- Si$_{5}$C$_{3}$ (R3m, no. 160), under uniaxial strain of -2% in the [0001] direction: Tersoff (force field) total energy per atom referenced to zero strain 6.041 meV atom⁻¹, longitudinal stress in uniaxial tension (+) or compression (−) -8.266 GPa
- La2InGa3Al4 (Amm2), +0.8% uniaxial strain along [001]: SevenNet-l3i5 (machine-learned potential) total energy per atom referenced to zero strain 0.224 meV atom⁻¹, longitudinal stress in uniaxial tension (+) or compression (−) 0.414 GPa
- Al$_{3}$As$_{2}$Sb (I-4m2, no. 119), (110) in-plane biaxial strain of +1.5%: GGA-PBEsol total energy per atom referenced to zero strain 3.269 meV atom⁻¹, average in-plane normal stress (+ tensile, − compressive) 1.394 GPa
- Ga5P3Sb2 (R3m), +3% biaxial strain in the (11-20) plane: r2SCAN meta-GGA total energy per atom referenced to zero strain 18.73 meV atom⁻¹, average in-plane normal stress (+ tensile, − compressive) 4.155 GPa
- beta-silicon nitride, under uniaxial strain of +2% in the [0001] direction: PET-OMat-S (machine-learned potential) total energy per atom referenced to zero strain 5.993 meV atom⁻¹, longitudinal stress in uniaxial tension (+) or compression (−) 8.907 GPa
- H$_{3}$SBr (R3m, no. 160), under uniaxial strain of +1.5% in the [1-100] direction: rVV10 total energy per atom referenced to zero strain 0.225 meV atom⁻¹, longitudinal stress in uniaxial tension (+) or compression (−) 0.339 GPa
- Cu$_{2}$CdHfSe$_{2}$Te$_{2}$ (Fmm2, no. 42), (001) in-plane biaxial strain of +0.5%: DFT-LDA total energy per atom referenced to zero strain 0.218 meV atom⁻¹, average in-plane normal stress (+ tensile, − compressive) 0.304 GPa
- AlSiP (R3m, no. 160), (11-20) in-plane biaxial strain of +1.5%: PET-MAD-S 1.6 (machine-learned potential) total energy per atom referenced to zero strain 5.013 meV atom⁻¹, average in-plane normal stress (+ tensile, − compressive) 2.570 GPa
- Hg$_{2}$Zn$_{3}$Se$_{4}$Te (R3m, no. 160), +1% biaxial strain parallel to (0001), zero out-of-plane strain: Stillinger-Weber (force field) total energy per atom referenced to zero strain 2.405 meV atom⁻¹, average in-plane normal stress (+ tensile, − compressive) 1.455 GPa
- Li$_{2}$Tl$_{2}$STe$_{3}$ (C2, no. 5), (001) in-plane biaxial strain of +0.5%: GGA-PBEsol total energy per atom referenced to zero strain 0.180 meV atom⁻¹, average in-plane normal stress (+ tensile, − compressive) 0.189 GPa
- CdCN$_{2}$ (cadmium cyanamide) (R-3m, no. 166), under uniaxial strain of -0.75% in the [11-20] direction: GGA-PBEsol total energy per atom referenced to zero strain 0.187 meV atom⁻¹, longitudinal stress in uniaxial tension (+) or compression (−) -0.614 GPa
- Al2In2PAsSb2 (Cm), -1.5% uniaxial strain along [100], other dimensions held: r2SCAN meta-GGA total energy per atom referenced to zero strain 2.312 meV atom⁻¹, longitudinal stress in uniaxial tension (+) or compression (−) -1.780 GPa
- CsCl$_{2}$ (I4/mmm, no. 139), under uniaxial strain of -1.5% in the [100] direction: MACE-MPA-0 (machine-learned potential) total energy per atom referenced to zero strain 0.387 meV atom⁻¹, longitudinal stress in uniaxial tension (+) or compression (−) -0.168 GPa
- high-pressure clinoenstatite (magnesium metasilicate), (001) in-plane biaxial strain of -1.5%: r2SCAN meta-GGA total energy per atom referenced to zero strain 3.563 meV atom⁻¹, average in-plane normal stress (+ tensile, − compressive) -3.923 GPa
- alpha-germanium telluride, under uniaxial strain of -1% in the [1-100] direction: r2SCAN meta-GGA total energy per atom referenced to zero strain 0.588 meV atom⁻¹, longitudinal stress in uniaxial tension (+) or compression (−) -0.669 GPa
- half-Heusler NbIrGe, under uniaxial strain of -1.5% in the [111] direction: TM total energy per atom referenced to zero strain 0.285 meV atom⁻¹, longitudinal stress in uniaxial tension (+) or compression (−) -3.333 GPa